DFT results

rev-vdW-DF2 gives CdCl2 [R-3m] a bulk modulus of 22 GPa.

DFT-PBE gives TaTiLi2 [Pmm2] a DOS near EF (about ±0.2 eV) of 0.717 states/eV per atom and an avg. Fermi velocity vF of 3.936 10⁵ m/s.

DFT-PBE gives W2TeO9 [Cmmm] an a-axis length of 7.448 Å, a b lattice parameter of 12.78 Å, a lattice parameter c of 3.831 Å, a volumetric mass density of 5.822 g/cm3, a mean distance to the closest neighbouring atom of 1.917 Å and a shortest W nearest-neighbour distance of 1.915 Å.

DFT-PBE predicts that Sn3Ge3N8 [Imm2] (remark: doubtful: it includes the strain energy of another functional's geometry) has a formation enthalpy of 0.24 eV/atom.